Computed values

optB88-vdW gives CSe2 in Pbcn a formation energy of 0.69 eV/atom. SevenNet-0 (machine-learned potential) gives CoMo2 in I4/mcm a formation energy of -0.03 eV/atom. PET-OMAD-S (machine-learned potential) predicts that PtNbS2TeSe in P1 (P1 configuration, 80% heteroatomic pairs) (remark: doubtful: it includes the strain energy of another functional's geometry) has a formation energy of -0.59 eV/atom. PBEsol predicts that CuPd2Hf in P4/mmm has a formation energy of -0.52 eV/atom. SCAN+rVV10 gives W3TaS7Te in P3m1 a formation energy of -0.83 eV/atom. HSE06 gives Al3B3N4As2 in P3m1 a formation energy of -0.48 eV/atom. r²SCAN gives AgCSe3 in R-3c a formation energy of 0.37 eV/atom. r²SCAN gives TiNbW2Al12 in Pmmm a formation energy of -0.32 eV/atom. rev-vdW-DF2 gives ordered Mg0.5Zn0.5HfPt2 in R-3m (remark: doubtful: it includes the strain energy of another functional's geometry) a formation energy of -0.94 eV/atom. HSE06 gives YGe in F-43m (remark: doubtful: it includes the strain energy of another functional's geometry) a formation energy of 0.17 eV/atom. r2SCAN+SOC predicts that ReMoPAs3 in Cm (remark: doubtful: it includes the strain energy of another functional's geometry) has a formation energy of -0.16 eV/atom. r²SCAN gives ordered Ga0.2In0.6Al0.2N in R3m a formation energy of -0.40 eV/atom. MS2 predicts that RhBaO6Br in P312 has a formation energy of -1.00 eV/atom. PBEsol predicts that GaAlHf6N in F-43m has a formation energy of -0.62 eV/atom. PBEsol predicts that Ga2In2N2AsSb in C2 has a formation energy of -0.05 eV/atom. PBEsol gives CuTmGe in P63mc a formation energy of -0.61 eV/atom. PET-OMAD-S (machine-learned potential) predicts that AlGa3BAs5 in R3m has a formation energy of -0.16 eV/atom. BEEF-vdW gives AlCuV in P4/nmm a formation energy of -0.19 eV/atom. WC gives Zn2NiCoSc2 in Pmna (remark: doubtful: it includes the strain energy of another functional's geometry) a formation energy of -0.40 eV/atom. SCAN gives TiSnPtS6 in P3m1 (remark: doubtful: it includes the strain energy of another functional's geometry) a formation energy of -0.83 eV/atom. PBEsol gives ordered ZnS0.5Se0.25Te0.25 in Pm a formation energy of -0.63 eV/atom. PBEsol gives SnIn2Cu2Sb in R3m a formation energy of 0.00 eV/atom. MACE-MPA-0 (machine-learned potential) predicts that NbLuO4 in P2/c has a formation energy of -3.30 eV/atom. r2SCAN+D3(BJ) gives C8H4N2S2 in P21/c a formation energy of 0.02 eV/atom.